DFT results

RPBE//rev-vdW-DF2 run on dissociation of adsorbed CH3CH2OH into adsorbed CH2CH2OH and H on N(CH3)2-precovered Mo(110) (4.5 N(CH3)2 per nm²), A = 1.12 nm² (remark: the layer rearranges into a higher form than its reference, and a lower one may exist; it binds differently on the clean surface) finished: ΔETS relative to the clean surface (gas-phase reference for both) = 0.95 eV
rev-vdW-DF2 run on dissociation of adsorbed H2O into adsorbed OH and H on the Rh(111) surface precovered with 1.9 MeCp ligands per nm², A = 1.57 nm² (remark: this method missed its lab check on clean surfaces' barriers; it binds differently on the clean surface; the clean surface's cell may differ in width) finished: ΔETS relative to the clean surface (gas-phase reference for both) = -0.08 eV
rev-vdW-DF2 run on reaction Ru(cod)(CO)3* + O* → Ru(CO)3* + cyclo[CH(O)CH2CH2CHCHCH2CH2CH]* on Ru(0001) precovered with 7.5 O per nm², 1.59 nm² cell, cod: 1,5-cyclooctadiene (remark: this method missed its lab check on clean surfaces' barriers; the barrier may be far too high, as the path may not begin at the reactant's lowest pose; the path's real top is probably higher; only an estimate, as no saddle converged; the clean surface's cell may differ in width; the clean surface's value is doubtful) finished: ΔETS relative to the clean surface (gas-phase reference for both) = 1.84 eV
r2SCAN+rVV10//rev-vdW-DF2 run on reaction IrCp(CO)2* + H* → Ir(CO)2* + CpH* on Ir(211) precovered with 5.5 H per nm², A = 1.82 nm² (remark: the same calculation in rev-vdW-DF2 missed its lab check on clean surfaces' barriers; the clean surface's value is doubtful; the barrier may be too low, as DFT didn't follow the whole path; only an estimate, as no saddle converged; the clean surface's cell may differ in width) finished: ΔETS relative to the clean surface (gas-phase reference for both) = 1.63 eV